Calculated properties

[r2SCAN] rhombohedral Ag2Ta4O11 [R-3c]: magnetization M = 0.00 Bohr magnetons per atom
[band alignment (HSE06, as a correction to r2SCAN+rVV10)] rhombohedral tricalcium tungstate (Ca3WO6) [R-3], (11-20)-oriented surface (remark: from the mean of two faces 0.8 eV apart; about 0.6 eV more on a face of like energy): HSE06 CBO vs. CdTe at the lowest-energy facet = 2.82 eV
[r2SCAN+rVV10] monoclinic AgIn31Sn16S16 [P2]: magnetization M = 0.00 Bohr magnetons per atom
[the study of doping limits (r2SCAN, against HSE06's band edges)] antifluorite dimagnesium carbide: n-type doping limit below the conduction band minimum = -0.053 eV, p-type Fermi-level pinning energy above the valence-band maximum = 0.19 eV
[r2SCAN] orthorhombic TiRhGe(101) slab [Ima2]: E_surf = 1.66 J/m^2
[r2SCAN+rVV10] monoclinic SrGa(HAsO4)(AsO4)·2H2O(10-2) slab [P21]: E_surf = 0.53 J/m^2
[r2SCAN] Pd17Se15 [Pm-3m]: magnetization M = 0.00 Bohr magnetons per atom
[r2SCAN] V9Fe3Ga4 [Pm], dilute Au solute: enthalpy of solution of Au = 0.04 eV, enthalpy of solution of Au at saturation = 0.16 eV, change in supercell volume due to one Au atom = 5.2 Å3